baddeleyite (ZrO₂), Ga_Zr–Cl_O center, S = 1/2 center of charge -1 and roughly C1 symmetry, on the O site coordinated by 3 Zr at 2.09 Å on average by PBEsol on HSE06 geometries (remark: this charge is never the stable one) -> combined contribution of all chlorine atoms to the net spin magnetisation 0.01 electrons, combined contribution of all gallium atoms to the net spin magnetisation 0.00 electrons, combined contribution of all oxygen atoms to the net spin magnetisation 0.31 electrons, combined contribution of all zirconium atoms to the net spin magnetisation 0.68 electrons